r²SCAN predicts that the (10-10) surface of KPbBi (space group P63mc) (4.0 Å film) has an electron affinity of 3.84 eV.
PBEsol gives the ordered Ga$_{0.5}$Al$_{0.5}$N(010) surface (space group No. 8) (4.7 Å film) an electron affinity of 3.88 eV.
PBEsol+D3(BJ) predicts that the Cd$_{2}$HgS$_{3}$(11$\bar{2}$0) surface (space group No. 156) (8.3 Å film) has an electron affinity of 4.24 eV.
r²SCAN predicts that the InNiF$_{6}$(10$\bar{1}$0) surface (space group No. 148) (5.8 Å film) has an electron affinity of 8.58 eV.